With rev-vdW-DF2, we obtain for the reaction chd* → cyclo[CH2CHCHCHCHCH]* + H* on Mo(110) precovered with 2.3 acac per nm² (1.75 nm² cell, acac: acetylacetonate, chd: 1,3-cyclohexadiene) (remark: the layer has a lower arrangement that the search missed) a transition-state C–H bond length for the bond being broken of 1.56 Å, an absolute value of the transition-state imaginary frequency, frozen slab of 873 cm-1, a q_ads(TS), net Bader charge of -1.07 e and a zero-point vibrational energy correction to the forward reaction barrier of -0.15 eV.